First-principles data

V40Si24O (C2/m), no spin by r2SCAN → density 5.48 g/cm³, cohesive energy 5.26 eV/atom, states at Fermi level 0.533 per eV per atom
intermetallic IrCu48Sn15 (Fmm2, No. 42) by r2SCAN → density 9.35 g/cm³, energy above competing phases 53 meV/atom, cohesive energy 3.76 eV/atom, states at Fermi level 0.29 per eV per atom
Y4PtO4(PO4)3 (P1, No. 1) by r2SCAN → density 5.27 g/cm³, energy above competing phases 156 meV/atom, cohesive energy 6.06 eV/atom
SrCaMgWO6 (Pc) by r2SCAN → density 5.98 g/cm³, energy above competing phases 12 meV/atom, cohesive energy 6.06 eV/atom
Ba24Zr5VO36 (P-1) by r2SCAN → density 6.05 g/cm³, energy above competing phases 58 meV/atom, cohesive energy 5.85 eV/atom
tausonite (SrTiO3), non-spin-polarized by r2SCAN → density 5.11 g/cm³, cohesive energy 6.45 eV/atom [measured: SrTiO3 (tausonite, cubic perovskite, Pm-3m): density = 5.12 g/cm³]
DyAg2In (Fm-3m) by PBEsol → density 10.13 g/cm³, energy above competing phases -39 meV/atom, states at Fermi level 0.34 per eV per atom
zinc-blende BeS (F-43m, No. 216) by r2SCAN+rVV10 → density 2.37 g/cm³, energy above competing phases -1241 meV/atom, cohesive energy 4.71 eV/atom [measured: density = 2.36 g/cm³ (ZnS type), cohesive energy = 824 kJ/mol (heats of formation)]